SevenNet-l3i5 (machine-learned potential) gives the (110) surface of Al₂SiSe [I4̄2d] (6.0 Å slab) a surface energy γ of 0.6 J/m2. BEEF-vdW gives the (100) surface of LaPdNiSb₂ [P4/nmm] (9.1 Å slab) (remark: doubtful: it includes the strain energy of another functional's geometry) a surface energy γ of 0.8 J/m2.